First-principles data

CH2C(O)O_ads on ruthenium (10-15) by rev-vdW-DF2 → sum of net atomic Bader charges over the adsorbate -0.88 e, ΔΦ upon adsorption (1 adsorbate per 1.35 nm²) 0.25 eV, upper end of the adsorbate's harmonic vibrational spectrum 3088 cm^-1
(2,4-dimethylpentadienyl)(ethylcyclopentadienyl)ruthenium adsorbed on Si(100)-(2×1), with one H on each dimer atom, coverage 0.85 per nm², intact by HSE06-D3//r2SCAN+rVV10 (remark: not checked against measurements) → adsorption energy E_ads (negative = exothermic) -0.80 eV
the aqueous equilibrium [VOF2(OH)(H2O)2] ⇌ [VO2F2]⁻ + 2 H2O + H⁺ by ωB97M-V/C-PCM//B3LYP-D4 with no outer waters and a literature proton hydration energy (remark: the same calculation in ωB97M-V/SMD missed its lab check) → acidity constant pK_a at 25 °C -5.4
pair of neutral Al and Cr atoms in vacuum, lowest-lying state found, central collision (b = 0), energy in the centre-of-mass frame by scalar-relativistic r2SCAN (remark: not checked against measurements) → closest-approach distance at 1000 eV 0.4326 Å, closest-approach distance at 3000 eV 0.2831 Å
orthorhombic Pca2_1 Hf0.5Zr0.5O2 with Y and Gd on 6.25% and 6.25% of the cation sites and compensating V_O on 3.12% of the O sites, zero stress, single Hf14Zr14Y2Gd2O62 SQS, single domain, axis 1 ∥ long axis, axis 3 ∥ P (fluorite reference) by r2SCAN+rVV10 (remark: not checked against measurements) → piezoelectric charge constant d33 -1.4 pm/V, piezoelectric charge constant d31 2.3 pm/V, piezoelectric charge constant d32 -3.6 pm/V, piezoelectric charge constant d15 3.6 pm/V, piezoelectric charge constant d24 9.7 pm/V, effective thin-film piezoelectric constant d33,f, clamped in plane, along c -1.94 pm/V
monoclinic InGaZnO4 (IGZO) in P2/m, oxygen self-interstitial adjacent to the oxygen self-interstitial, Ga and Zn ordered in rows, charge -2, on the O site with 2 Ga at 1.89 to 1.90 Å and 2 Zn at 1.99 to 2.34 Å, atom: Ga with 6 O at 1.85 to 2.25 Å, 1.9 Å from the defect by PBEsol ΔSCF on r2SCAN geometries (remark: such values missed their lab check, which had only other elements) → ΔBE(Ga 2p) vs. defect-free bulk -1.32 eV
cubic GaP (gallium(III) phosphide) in F-43m, coherent (111) twin boundary, twinned by rotation, not reflection, both in-plane axes shortened by 2% by LDA on r2SCAN geometries (remark: not checked against measurements) → planar fault energy 7.3 mJ/m²
gas-phase reaction Hhfac → CF3CCC(CF3)O + H2O, Hhfac: hexafluoroacetylacetone (enol), hfac: hexafluoroacetylacetonate by ωB97M-V//PBE0-D3(BJ) (remark: this method missed its lab check on main-group barriers) → Eyring activation enthalpy at 298 K (single step) 347.9 kJ mol⁻¹
gaseous IrOCl2, name: dichlorooxoiridium by ωB97M-V//ωB97X-D3(BJ) → energy of the optimised cation relative to the vertically ionised molecule -0.25 eV, energy of the optimised anion relative to the vertically formed anion -0.54 eV
β-Si3N4(0001) with 6.0 × 10¹⁴ cm⁻² OH and 6.0 × 10¹⁴ cm⁻² NH, reaction O-[C4H12NSi]* + Ru(EtCp)2 → O-Ru(EtCp)* + [C4H12NSi]EtCp (Ru(EtCp)2 = bis(ethylcyclopentadienyl)ruthenium) at a full inhibitor layer of bis(dimethylamino)dimethylsilane (bound by SiMe2(NMe2)2 + H* → SiC4H12N* + C2H7N; 2.0 per nm²), less one molecule per cell,, supercell area of 1.50 nm² by optB88-vdW//r2SCAN+rVV10 (remark: not checked against measurements; from a constrained structure, not a true saddle; the slab has a lower form) → apparent activation energy relative to the separated reactants 4.77 eV, activation barrier from the adsorbed state 6.19 eV
HNEt2 adsorbed on bare RuAl(110), coverage 1.00 per nm², intact by rev-vdW-DF2 (remark: the same calculation in r2SCAN+rVV10 missed its lab check) → adsorption energy E_ads (negative = exothermic) -1.32 eV
H interstitial in amorphous In-Ga-O (In:Ga = 3:1), sample-averaged by r²SCAN (remark: a learned potential made the glass; not checked against measurements; the RPA puts such levels lower in energy; some of its traps are shallow in r2SCAN, and may ionise in a larger cell) → thermodynamic (+1/-1) level measured downwards from the conduction band minimum, with the site optimized separately for each charge state -1.01 eV
α-cristobalite SiO2(101) with 4.9 single silanols per nm², reaction O-H* + Sn(tBu)(NMe2)3 → O-Sn(tBu)(NMe2)2* + HNMe2 (first ligand exchange), 1.63 nm² cell by ωB97M-V//r2SCAN+rVV10 (remark: not checked against measurements) → adsorption energy before reaction (negative if bound) -1.29 eV, reaction energy ΔE, separated reactants → separated products -1.47 eV, E_rxn at the most stable site found (separated products vs. separated reactants) -1.63 eV, reaction energy from separated reactants to adsorbed products, before desorption -1.90 eV, energy required to desorb the gaseous product 0.43 eV
2H-tungsten disulphide, chlorine interstitial, using elemental reference phases for the atomic chemical potentials by HSE (remark: a lower state may be missing; not checked against measurements) → defect formation energy with EF halfway between the VBM and CBM 2.89 eV, ground-state defect charge for EF − EV = Eg/2 -1 e, defect formation energy of the +1 charge state for EF at the valence band edge 2.97 eV, defect formation energy of the -1 charge state for EF at the valence band edge 3.68 eV
a-InGaZnO (In:Ga:Zn = 1:2:1), 12 O atoms (those within 4 Å of the defect) at an O vacancy (charge 0; the missing O was bonded to 1 In, 2 Ga and 1 Zn; nearest metals Ga at 1.6 Å, In at 1.7 Å, Ga at 2.1 Å, Zn at 2.5 Å and Zn at 3.6 Å) by r²SCAN (remark: not checked against measurements; a learned potential made the glass) → mean initial-state ΔEB(O 1s) relative to the same atoms with no defect 0.04 eV
hexagonal ZnO (zinc(II) oxide) in P63mc, bromine on the oxygen site at the (10-10) inversion domain boundary (IDB*), in the q = +1 charge state by PBEsol on r2SCAN geometries (remark: not checked against measurements) → segregation energy at the site closest to the fault plane (negative = bound) -0.057 eV
hydrogen interstitial near the heterointerface of an amorphous SiO2 film on amorphous InGaZnO4, 4.1 Å from interface 2 in a-SiO2, bonded to 1 O for q = +1 and to 1 Si for q = -1 by TASK (remark: one site in one model; not converged with the cell's size; the same calculation in HSE06 missed its lab check) → effective Hubbard correlation energy U of the defect at charge 0 -2.00 eV
gas-phase reaction [In(NHtBu)3]2 → 2 In(NHtBu)3 by a collision-limit estimate on r2SCAN-D4//PBE0-D3(BJ) (remark: not checked against measurements) → log₁₀ of the upper-bound high-pressure-limit rate coefficient in s⁻¹ at 200 °C 0.0, log₁₀ of the upper-bound high-pressure-limit rate coefficient in s⁻¹ at 300 °C 3.9, log₁₀ of the upper-bound high-pressure-limit rate coefficient in s⁻¹ at 400 °C 6.7
the gas-phase reaction Y(OiPr)3 → YH(OiPr)2 + Me2CO by ωB97M(2)//PBE0-D3(BJ) (remark: not checked against measurements) → enthalpy of reaction at 298 K 229.3 kJ mol⁻¹
hydroxylated α-Al2O3(0001) surface (15.3 bridging OH nm⁻²), reaction O-H* + AlH3(NEtMe2) → O-AlH2(NEtMe2)* + H2 (first ligand exchange), surface supercell of 1.37 nm² by r2SCAN+rVV10 → zero-point vibrational contribution to the activation energy out of the adsorbed precursor state -0.09 eV, zero-point correction to ETS, with the separated reactants as the zero of energy -0.05 eV, ZPE contribution to the adsorption energy of the precursor state before reaction 0.04 eV, ZPE correction to the reaction energy, separated reactants → separated products -0.17 eV
a-InGaZnO (In:Ga:Zn = 1:3:6), O atom (bonded to 4 Zn at 1.92 to 2.14 Å), non-defective cell, melt-quench realization 4 by HSE06 on r2SCAN geometries (remark: such values missed their lab check; a learned potential made the glass) → NQCC C_Q for ¹⁷O -1.39 MHz
tetragonal polymorph of Hf0.5Zr0.5O2 (P42/nmc) with titanium replacing 6.25% of the host cations, -1% biaxial strain relative to the polar phase's (111) plane, lowest-energy orientation for this phase, one Hf15Zr15Ti2O64 SQS cell by r2SCAN+rVV10 (remark: the tetragonal cell is distorted, and is tetragonal only on average) → O effective coordination number 3.2, mean bond length around O 2.116 Å
the gas-phase ion-pair formation e⁻ + In(OAc) → In⁺ + OAc⁻ + e⁻ by r2SCAN-D4//ωB97X-D3(BJ) (remark: not checked against measurements) → thermochemical onset at 0 K 7.14 eV
a single Re adatom on W(211) by GGA-PBEsol → nearest W neighbor distance at the minimum-energy binding site 2.38 Å, had at the global-minimum site (zero at the clean surface's outermost atom) 1.06 Å, Bader charge at the most stable site -0.58 e, adatom local spin magnetic moment, magnitude, by Hirshfeld analysis at the energetically most favourable site 0.00 Bohr magnetons